[r²SCAN+rVV10] Zr2Co2Al (Immm), (010) surface, 15.6 Å film: density of electronic states g(E) within roughly 0.2 eV on either side of the Fermi level = 0.777 states/eV per atom
[PET-OMat-S (machine-learned potential)] AuTi6As2 (P31m), neutral Ti vacancy (V_Ti) (11-fold site), 27-atom cell, chemical potentials of the pure elements (remark: doubtful: a label or description may not fit the structure that was computed): formation enthalpy = 0.78 eV
[HISS] CuBSSe (Cc), (0 1 0) face, 14.4 Å thick film: ionization potential (IP) = 6.24 eV
[HSE06] AuSc3O6 (P-1): ΔEf = -2.78 eV/atom
[r²SCAN] Al4CuNi2 (R3m), (11-20) face, 5.5 Å thick film: surface formation energy = 1.49 J/m2
[HSE12s] ZnSnBi2 (I-42d): density of electronic states g(E) within roughly 0.2 eV on either side of the Fermi level = 0.023 states/eV per atom
[HSE06] Cu4MnSc5 (P4/mmm), (1 1 0) face, 4.5 Å thick film (remark: doubtful: it includes the strain energy of another functional's geometry): surface formation energy = 1.26 J/m2
[r²SCAN+rVV10] Sc4Cu2ZnAl (R-3m), (11-20) surface, 9.3 Å film: calculated electronic band gap = 0.00 eV